r2SCAN+rVV10 predicts that the reaction O-[C4H12NSi]* + Zr(NMe2)4 → O-Zr(NMe2)3* + [C4H12NSi]NMe2 (Zr(NMe2)4 = tetrakis(dimethylamido)zirconium) at a full inhibitor layer of bis(dimethylamino)dimethylsilane (bound by SiMe2(NMe2)2 + H* → SiC4H12N* + C2H7N; 2.1 per nm²), less one molecule per cell, on amorphous SiO2 with 4.1 OH per nm² (1.45 nm² cell) (remark: one patch of a glass that a learned potential made; the reference layer relaxed to a lower form; the slab has a lower form) has a reacting Si-N distance at the transition state of 2.30 Å, a reacting Zr-O distance at the transition state of 3.03 Å, a reacting Si-O distance at the transition state of 1.74 Å and a reacting Zr-N distance at the transition state of 2.24 Å.
r2SCAN+rVV10 predicts that the reaction O-[C3H9Si]* + Hf(NMe2)4 → O-Hf(NMe2)3* + [C3H9Si]NMe2 (Hf(NMe2)4 = tetrakis(dimethylamido)hafnium) at a full inhibitor layer of methoxytrimethylsilane (bound by SiMe3(OMe) + H* → SiC3H9* + CH4O; 2.5 per nm²) on amorphous HfO2 with 6.7 OH/nm² (cell footprint 1.19 nm²) (remark: an unconfirmed saddle; one patch of a glass that a learned potential made; other bonds change too) has a reacting Si-N distance at the transition state of 2.38 Å, a reacting Hf-O distance at the transition state of 2.24 Å, a reacting Si-O distance at the transition state of 1.80 Å and a reacting Hf-N distance at the transition state of 2.10 Å.
r2SCAN+rVV10 predicts that the reaction O-[C3H9Si]* + Hf(NMe2)4 → O-Hf(NMe2)3* + [C3H9Si]NMe2 (Hf(NMe2)4 = tetrakis(dimethylamido)hafnium) at a full inhibitor layer of (dimethylamino)trimethylsilane (bound by SiMe3(NMe2) + H* → SiC3H9* + C2H7N; 2.7 per nm²) on amorphous WO3 with 4.1 OH per nm² (a model of tungsten's native oxide) (1.46 nm² cell) (remark: a surface atom is drawn up, over an unknown barrier; an unconfirmed saddle; one patch of a glass that a learned potential made) has a reacting Si-N distance at the transition state of 1.97 Å, a reacting Hf-O distance at the transition state of 2.31 Å, a reacting Si-O distance at the transition state of 1.96 Å and a reacting Hf-N distance at the transition state of 2.28 Å.
r2SCAN+rVV10 gives the reaction [C5H14NSi]* + Si2Cl6 → Cl* + [C5H14NSi]Si(SiCl3)Cl2* at a full inhibitor layer of (dimethylamino)trimethylsilane (bound by SiMe3(NMe2) → SiC5H14N* + ½ H2; 2.0 per nm²) on bare W(110) (1.48 nm² cell) (remark: an unconfirmed saddle) a reacting Si-N distance at the transition state of 1.89 Å, a reacting Si-Cl distance at the transition state of 2.82 Å and a reacting Cl-W distance at the transition state of 5.81 Å.